- Au5 Hf14 Os15 Ti4 (space group C2/m), no spin: r²SCAN formation energy -0.7 eV/atom
- Cu3 In2 (space group P-3m1): r²SCAN formation energy 0.0 eV/atom
- K2 Nd18 Te21 (space group C2/m): r2SCAN+rVV10 formation energy -1.7 eV/atom
- I2 Mg2 S1 (space group P-3m1): r2SCAN+rVV10 formation energy -1.3 eV/atom
- B4 Fe1 Nd1 (space group Pbam): r²SCAN formation energy -0.4 eV/atom
- ordered CaSe0.5S0.5 (space group Pmmn): r²SCAN formation energy -2.3 eV/atom
- Sr4La2Bi2Zn3NiTa4O24 (space group P-1): r²SCAN formation energy -2.7 eV/atom
- As1 In1 Te1 Zn1 (space group Cc), no spin: r2SCAN+rVV10 formation energy -0.4 eV/atom
- Ac2 Mo3 O12 (space group C2/c): r²SCAN formation energy -2.8 eV/atom
- W3Sb (space group P4/nmm): r²SCAN formation energy 0.2 eV/atom
- O6 Sr2 W1 (space group P21/c): HSE formation energy -2.4 eV/atom
- Al8 Ge1 (space group I4/mmm): r²SCAN formation energy 0.1 eV/atom
- Co2NiPt3 (space group P21/m): r²SCAN formation energy -0.1 eV/atom
- Bi1 O3 Sc1 (space group Pnma): r²SCAN formation energy -2.5 eV/atom
- Cd2 Cu8 Gd1 Li1 S12 Se4 Sn4 (space group Pm): r²SCAN formation energy -0.6 eV/atom
- Li2 Pd1 Sn1 (space group F-43m): r²SCAN formation energy -0.6 eV/atom
- TiRu2OsAl2 (space group Pmma): r²SCAN formation energy -0.7 eV/atom
- As1 La1 N1 Ru2 (space group Cmcm): r²SCAN formation energy -0.8 eV/atom
- Cu1 Ga2 H1 O4 (space group P21/c): r2SCAN+D4 formation energy -1.6 eV/atom
- Cu3 S2 Tl2 (space group I213): r2SCAN+rVV10 formation energy -0.2 eV/atom
- C2 V1 Zr1 (space group R-3m): r²SCAN formation energy -0.7 eV/atom
- Al1 Ca1 Ge1 La1 N4 (space group P21): HSE formation energy -1.0 eV/atom
- Ba1 Fe2 N4 Sr2 (space group Immm): r²SCAN formation energy -0.7 eV/atom
- Co1 O12 Rb2 Te3 (space group R-3m): r2SCANh formation energy -1.3 eV/atom
- Re3MnIr4 (space group Pmm2): r²SCAN formation energy -0.3 eV/atom
- Zr4GeTa2O14 (space group C2/c): r²SCAN formation energy -3.3 eV/atom
- O8 P2 Zn1 Zr1 (space group I-4m2): r²SCAN formation energy -2.7 eV/atom
- ordered Na0.25Li0.75VO3 (space group C2): r²SCAN formation energy -2.5 eV/atom
- Cu2 S3 Si1 (space group Cmc21): r²SCAN formation energy -0.5 eV/atom
- Ce1 Pd3 S4 (space group Pm-3n): r²SCAN formation energy -1.1 eV/atom
- Cu3 O6 Ta1 Zn2 (space group C2/m): HSEsol formation energy -1.6 eV/atom
- HfZr3N4 (space group Pm-3m): GGA-PBEsol formation energy -1.9 eV/atom